Computed values

[r²SCAN] RhPtZnIn (F-43m): magnetisation = 0.030 T, spin polarisation at Fermi level = 9 %
[r²SCAN+rVV10] La₃SnAs (Pnma): magnetisation = 0.064 T, spin polarisation at Fermi level = 12 %
[r²SCAN] HfFe₅P₃ (P2₁/m): magnetisation = 0.53 T, spin polarisation at Fermi level = -20 %
[r²SCAN+rVV10] Na₂UGeTe₄ (P2/m): magnetisation = 0.095 T
[r²SCAN+U] K3MoF7 (Cm): magnetisation = 0.12 T
[r²SCAN] Ti2AuGa (P4/mmm): magnetisation = 0.34 T, spin polarisation at Fermi level = 29 %
[r²SCAN] Ba₆MgAl₂ (Immm): magnetisation = 0.038 T, spin polarisation at Fermi level = -7 %
[r²SCAN+U] Rb₂LiVF₆ (Fm3̄m): magnetisation = 0.17 T
[r²SCAN] VWSn (I4/mmm): magnetisation = 0.17 T, spin polarisation at Fermi level = -43 %
[r²SCAN+U] La₄Co₃MnO₁₂ (P1̄): magnetisation = 0.50 T
[r²SCAN] Fe₃Ir₃Si₂ (R3m): magnetisation = 1.20 T, spin polarisation at Fermi level = -36 %
[r²SCAN+U] Fr₂KV₃F₁₂ (R3̄): magnetisation = 0.22 T
[r²SCAN+U] KCaNpCl6 (P-31c): magnetisation = 0.16 T
[r²SCAN+rVV10] Ba₃PtP (P2₁/c): magnetisation = 0.046 T, spin polarisation at Fermi level = 54 %
[r²SCAN] Li2CeUS4 (P2/m): magnetisation = 0.26 T, spin polarisation at Fermi level = 100 %
[r²SCAN+U] BaAmVO₄ (I4mm): magnetisation = 0.96 T, spin polarisation at Fermi level = 100 %
[r²SCAN] Mn₂PdCuSb₂ (R3m): magnetisation = 0.90 T, spin polarisation at Fermi level = 74 %
[r²SCAN] monoclinic potassium gadolinium tungstate: magnetisation = 0.51 T
[r²SCAN+U] Rb₄MnF₆ (R3̄c): magnetisation = 0.27 T
[r²SCAN] Ba2MgZn4Ga3 (P-4m2): magnetisation = 0.024 T, spin polarisation at Fermi level = 0.0 %
[r²SCAN] La₆HfO₁₂ (R3̄): magnetisation = 0.075 T, spin polarisation at Fermi level = -99 %
[r²SCAN] Ta₂NiRh₅ (Pbam): magnetisation = 0.032 T, spin polarisation at Fermi level = 11 %
[r²SCAN] V₃Ir₄Al₈ (Pm3̄m): magnetisation = 0.40 T, spin polarisation at Fermi level = 44 %
[r²SCAN+U+rVV10] InSnVF6 (P1): magnetisation = 0.17 T